Simulation summary

crystal; symmetry; case; method; remark; result
PbSnCS; P3m1, No. 156; -; DFT (LDA); without LO-TO splitting; ω_max(Γ) 660 1/cm
rock-salt ZrC; Fm-3m; -; SCAN; -; N(E) within ~0.2 eV of EF 0.133 states/eV per atom
HfSi2N4; P21/m, No. 11; -; DFT (PBEsol); -; "calculated density 5.632 g/cm^3; mean distance to the closest neighbouring atom 1.779 Å; a 7.848 Å; b-axis lattice constant 3.052 Å; cell parameter along the c axis 7.906 Å; ∠(a, c) of the conventional cell 115.1 degrees"
K4PtNiH4; P4/mmm, No. 123; -3% [110] uniaxial strain; DFT (PBE); -; "energy difference ΔE with respect to the unstrained lattice 2.171 meV/atom; applied uniaxial stress (σ > 0 for tension) -1.165 GPa"